Calculated properties

Q: What does PBEsol give for a Snᵢ[0] center in TiSn₃S₈ (R3̄m, no. 166) (24-atom cell) (remark: doubtful)?
A: The total spin magnetic moment of the cell is 0.196 Bohr magnetons and the largest atomic spin magnetic moment is 0.047 Bohr magnetons.

Q: What does HSE12 give for a neutral Cu-on-In antisite in CuIn4AlO8 (F-43m) (28-atom cell)?
A: The total spin magnetic moment of the cell is 2.11 Bohr magnetons and the largest atomic spin magnetic moment is 0.816 Bohr magnetons.

Task: estimate the r2SCAN+D3(BJ)-ATM result for Ti substituting for Cu in 3R β-CuCNS (R3m) (1 in 16).
Answer: total spin magnetic moment of the cell 3 Bohr magnetons and largest atomic spin magnetic moment 1.415 Bohr magnetons

Q: What does LDA give for a C_N center (next to 2 Ga and 2 In) in ordered In₀.₂₅Ga₀.₇₅N (Pmm2, no. 25) (1 in 16) (remark: doubtful: the moment doesn't fit the electron count, so bands are partly filled on this k-mesh)?
A: The total spin magnetic moment of the cell is 0.852 Bohr magnetons and the largest atomic spin magnetic moment is 0.419 Bohr magnetons.

Q: What does r²SCAN give for a Ni_Mg center in β-dimagnesium silicide (1 in 16) (remark: doubtful)?
A: The total spin magnetic moment of the cell is 0.296 Bohr magnetons and the largest atomic spin magnetic moment is 0.155 Bohr magnetons.

Q: What does r²SCAN give for a Va_V[0] center in TiVO₄ (Pmc2₁, no. 26) (24-atom cell)?
A: The total spin magnetic moment of the cell is 1 Bohr magnetons.

Q: What does r2SCAN+rVV10 give for a F_O center (site 3 of 4) in Ruddlesden–Popper Ca₃Mn₂O₇ (Cmc2₁, no. 36) (1 in 28) (remark: not the ground state)?
A: The total spin magnetic moment of the cell is 25 Bohr magnetons and the largest atomic spin magnetic moment is 2.764 Bohr magnetons.

Task: estimate the TASK result for a Cd_Si center in 2H-elemental silicon (1 in 48) (remark: doubtful: the moment doesn't fit the electron count, so bands are partly filled on this k-mesh).
Answer: total spin magnetic moment of the cell 1.302 Bohr magnetons and largest atomic spin magnetic moment 0.087 Bohr magnetons

Q: What does N12 give for a v_Na[0] center (site 3 of 4) in Na₄CoO₄ (P1̄, no. 2) (36-atom cell) (remark: not the ground state; doubtful: the moment doesn't fit the electron count, so bands are partly filled on this k-mesh)?
A: The total spin magnetic moment of the cell is 9.925 Bohr magnetons and the largest atomic spin magnetic moment is 2.825 Bohr magnetons.

Q: What does PBEsol give for an Au_Cr center in C40 chromium disilicide (1 in 9)?
A: The total spin magnetic moment of the cell is 1 Bohr magnetons and the largest atomic spin magnetic moment is 0.337 Bohr magnetons.

Q: What does PBEsol give for Ru substituting for Li in Li2O (Fm-3m) (1 in 32)?
A: The total spin magnetic moment of the cell is 3 Bohr magnetons.

Task: estimate the PBEsol result for an Au_Ca center in rocksalt burnt lime (Fm3̄m, no. 225) (1 in 16).
Answer: total spin magnetic moment of the cell 1 Bohr magnetons and largest atomic spin magnetic moment 0.406 Bohr magnetons

Task: estimate the WC result for a neutral Sc vacancy (site 4 of 4) in Sc4InAl2N7 (Cm) (42-atom cell) (remark: doubtful).
Answer: total spin magnetic moment of the cell 0.913 Bohr magnetons

Q: What does r2SCAN+rVV10 give for a v_Al[0] center in ScGa₃Al₂N₆ (P4̄m2, no. 115) (48-atom cell)?
A: The total spin magnetic moment of the cell is 1 Bohr magnetons and the largest atomic spin magnetic moment is 0.402 Bohr magnetons.

Task: estimate the r2SCAN+D3(BJ)-ATM result for a v_F[0] center (site 3 of 3) in a sheet of MgSb₂F₈ (33-atom cell).
Answer: total spin magnetic moment of the cell 1 Bohr magnetons and largest atomic spin magnetic moment 0.112 Bohr magnetons

Task: estimate the r²SCAN result for a Mg_Sc center in ScIn₂AlN₄ (Amm2, no. 38) (1 in 4).
Answer: total spin magnetic moment of the cell 1 Bohr magnetons and largest atomic spin magnetic moment 0.126 Bohr magnetons